Task: estimate the DFT-LDA result for LiCaCoH6 [F-43m] (+2% biaxial strain in the (110) plane).
Answer: computed band gap 1.82 eV